First-principles data

1. initially bare Ru(10-10), after adsorbing 8.7 N per nm², 0.92 nm² cell: r2SCAN+rVV10 (remark: r2SCAN+rVV10's magnetism here may be an artefact) mean net atomic charge (Bader) before modification, surface Ru that gains 1 added N neighbors -0.03 e, mean Bader charge of surface Ru bonded to 1 added N, after modification 0.28 e, starting mean length of the surviving Ru–Ru back bonds at surface Ru to which 1 added N will be bonded 2.642 angstrom, post-modification average Ru–Ru back-bond distance (unbroken bonds) at surface Ru sites with 1 added N 2.652 angstrom
2. initially bare bixbyite In2O3(111) surface at an adsorbed HBr coverage of 5.1 nm⁻², in-plane supercell area: 1.78 nm2: r2SCAN+rVV10 (remark: a rebuilt layer, which a real surface needn't reach) ⟨q_Bader⟩ before modification, lifted surface O bonded to 1 added H -1.26 e, mean Bader charge on the modified surface, lifted O bonded to 1 added H -1.23 e, mean intact O–In back-bond length prior to modification for a raised surface O atom that binds 1 added H 2.146 angstrom, avg. O–In backbond length, post-modification (intact bonds only, raised surface O with 1 added H attached) 2.162 angstrom
3. initially bare 4H-SiC(11-20), after adsorbing 3.7 O per nm², 1.07 nm² cell: r2SCAN+rVV10 (remark: a lower structure may exist; a rebuilt layer, which a real surface needn't reach) mean net atomic charge (Bader) before modification, surface Si that gains 1 added O neighbors 2.79 e, mean Bader charge of surface Si bonded to 1 added O, after modification 2.81 e, mean interatomic distance, prior to modification, along the Si–C back bonds that stay intact, for surface Si binding 1 added O 1.831 angstrom, d_bb(Si–C), mean over intact back bonds, after modification, surface Si bonded to 1 added O 1.900 angstrom